We ran r2SCAN on a germanium substitutional on zinc in zinc-blende ZnSe in F-43m and found that its nearest-neighbor Ge-Se distance (charge state +2) is 2.40 Å and its displacement of Ge from the lattice site in charge state +2 is 0.01 Å.
We ran DD-RSH-CAM on Ge on Sb's site in orthorhombic Sb2Se3 in Pnma (on the 4c site with 6 Se neighbours at a mean 2.95 Å) and found that its nearest-neighbor Ge-Se distance (charge state +3) is 2.34 Å, its displacement of Ge from the lattice site in charge state +3 is 0.93 Å, its nearest-neighbor Ge-Se distance (charge state -1) is 2.58 Å and its displacement of Ge from the lattice site in charge state -1 is 0.07 Å.
When Ge on Cd's site in wurtzite CdSe in P63mc is calculated with DD-RSH-CAM (remark: this charge state isn't settled), the nearest-neighbor Ge-Se distance (charge state +2) is 2.39 Å and the displacement of Ge from the lattice site in charge state +2 is 0.01 Å.